At the PBE level, AgPd in P3m1, #156 (-1.2% (11-20) biaxial strain) shows a strain normal to the (11-20) plane of 1.350 %.
At the PBE level, Sr2RuSnO6 in I4/m, #87 (-0.75% [110] uniaxial strain) (remark: not the ground state) shows a lattice constant c of 8.214 Å, a density of 6.201 g/cm³, a mean distance to the nearest neighbour of 2.130 Å, a shortest distance from Ru to its first shell of neighbours of 1.991 Å, a longest distance from Ru to its first shell of neighbours of 2.038 Å and a mean transverse strain of 0.186 %.
According to r²SCAN, a 2D sheet of CdF2 (isotropic in-plane strain of +2%) has a mean in-plane stress, positive in tension of 1.145 N/m.
At the PET-OMat-S (machine-learned potential) level, Li2GaVO4 in C2/m, #12 shows a volume of 9.4 Å³ per atom.
According to PBE, K8LiAlP4 in C2/m, #12 (+1% (010) biaxial strain) has a volume of 36.8 Å³ per atom.
At the LDA level, CdSiBi2 in P-4m2, #115 (remark: doubtful) shows a mean Fermi velocity of 5.913 10⁵ m/s.
According to HSE06, Ca2TiRuO6 in P4/mmm, #123 has a net moment of 0.20 μB per atom.
According to PBE, a 2D sheet of V2MoReS8 (uniaxially strained in-plane by +1.5%, normal to a shortest lattice vector) has a work function of 5.79 eV.
According to PBE, LiPt6Pd in P4/mmm, #123 has a volume of 15.0 Å³ per atom.
According to WC, Mn2OS in P-6m2, #187 (P = 10 GPa) has a net moment of 1.14 μB per atom.
According to revPBE, Na6LiAuS4 in C2/m, #12 (remark: doubtful) has a hole mass (harmonic mean over directions) of 1.846 m_e.
At the r²SCAN level, Ga2AlAs2Sb in I-4m2, #119 (remark: doubtful: it includes the strain energy of another functional's geometry) shows an energy of formation of -0.41 eV per atom.
At the PET-OMat-S (machine-learned potential) level, Ba10As5ClBr4 in R-3m shows a lowest optical phonon at the zone centre (negative if imaginary) of 13.83 cm⁻¹.
According to PET-OMat-S (machine-learned potential), CoPtCu in P3m1, #156 has an elastic constant C44 of 61.41 GPa, a Poisson's ratio (Hill average) of 0.311, a longitudinal speed of sound in a polycrystal of 4.675 km/s, a transverse speed of sound in a polycrystal of 2.447 km/s and an elastic Debye temperature of 345.6 K.
According to PET-OMAD-S (machine-learned potential), Ta4Ru2C3N3 in P-62m, #189 (-3% (10-10) biaxial strain) has a volume of 10.1 Å³ per atom.
At the r²SCAN+rVV10 level, WMoS2Te2 in P-6m2, #187 (+1.6% (0001) biaxial strain) shows a volume of 22.0 Å³ per atom.
According to PBE+U, BaGdBr5 in C2/c, #15 has a lattice constant a of 5.920 Å, a lattice constant b of 20.51 Å, a lattice constant c of 7.296 Å and a β of the conventional cell of 93.60 °.
At the PBE+D3(BJ) level, α-LiAlO2 in R-3m, #166 (remark: without LO-TO splitting) shows a top optical phonon of 735 cm⁻¹.
According to LDA, zincblende CdS (+3% equibiaxial strain in (111), other strain components zero) has a mean electron mass of 0.08 electron masses. In the lab, unstrained CdS (P63mc) shows an electron mass of 0.2 m_e (at Γ).
According to PET-OMat-S (machine-learned potential), Ta10Ge3Si3 in Fmm2, #42 (+1% [100] uniaxial strain) has an energy relative to the unstrained cell of 1.584 meV/atom and a uniaxial stress, positive in tension of 3.076 GPa.
According to SevenNet-0 (machine-learned potential), Nb3VC4 in Pm-3m has a bulk modulus of 321 GPa.
According to HSE06, HfSiO4 in P-42_1m, #113 (P = 2.5 GPa) has a calculated band gap of 4.87 eV. In the lab, HfSiO4 (amorphous) at ambient pressure shows a band gap of 6.0 eV.
According to PBE, Pb3Zn3S5Te in P3m1 has an energy of formation of -0.45 eV per atom.
According to SevenNet-0 (machine-learned potential), CdMnSSe in R3m, #160 has an elastic constant C44 of 21.83 GPa.